With r²SCAN, we obtain for Ba4Rh3Cu (Pmm2) a magnetization of 0.022 T and a spin polarisation at the Fermi level of -8 %.
Calculations on Ni7Rh2Cu2 (P-1) with r²SCAN yield a magnetization of 0.64 T and a spin polarisation at the Fermi level of -67 %.